Calculated properties

LDA run on TiSi3C4 [P-43m, cubic] (remark: doubtful: it includes the strain energy of another functional's geometry) finished: alloy formation enthalpy from the F-43m parent compounds SiC and TiC = 128.6 meV per atom